formula & space group & system & functional & result \\
\hline
Nb3RuCN2 & I4mm & pressurized to 6 GPa & DFT-r2SCAN & average DOS within approximately ±0.2 eV of the Fermi level 0.517 states/eV per atom \\
RuWO5 & Amm2 & strained +1.12% in shear between [010] and [001] & DFT-PBEsol & average DOS within approximately ±0.2 eV of the Fermi level 0.245 states/eV per atom; E_strain 0.155 meV per atom; shear component of the stress tensor 0.339 GPa \\
Mg4CePtAg2 & R-3m & - & DFT-PBE & average DOS within approximately ±0.2 eV of the Fermi level 1.552 states/eV per atom; DOS spin polarization near EF 63.81 %; max. atomic spin moment ms 0.873 μB \\
Pt2NI & P-4m2 & - & RPBE & average DOS within approximately ±0.2 eV of the Fermi level 0.455 states/eV per atom; average Fermi velocity 2.424 10⁵ m/s \\
hexagonal close-packed Ru & - & -2.4% biaxial strain parallel to (11-20) & DFT-r2SCAN & average DOS within approximately ±0.2 eV of the Fermi level 0.746 states/eV per atom; average Fermi velocity 6.926 10⁵ m/s; E_strain 37.42 meV per atom; mean in-plane stress σ∥ (positive = tensile) -18.62 GPa \\
ZnGePAs & R3m & +1% biaxial strain parallel to (0001) & vdW-DF-cx & average DOS within approximately ±0.2 eV of the Fermi level 0.226 states/eV per atom; average Fermi velocity 4.270 10⁵ m/s \\
MgO2 & Fm-3m & - & DFT-PBE & average DOS within approximately ±0.2 eV of the Fermi level 1.133 states/eV per atom; average Fermi velocity 3.770 10⁵ m/s; ΔE (vs. Pa-3 phase) 635.4 meV per atom \\
InGaBSb3 & P3m1 & - & SCAN & average DOS within approximately ±0.2 eV of the Fermi level 0.109 states/eV per atom \\